Computed values

* Y-Ru compound Y5Ru2 (C2/c, #15): DFT-r2SCAN (remark: another defect is cheaper) energy of the cheapest swap of two unlike atoms 4.68 eV
* Ag2HgGeSeS3 (Cm): DFT-r2SCAN energy of the cheapest swap of two unlike atoms 0.12 eV
* Ti3ZnN (Cmcm): DFT-r2SCAN energy of the cheapest swap of two unlike atoms 3.16 eV
* Hf-Ta-Mn compound Hf2TaMn3 (P6_3/mmc, #194): r²SCAN+rVV10 energy of the cheapest swap of two unlike atoms 0.30 eV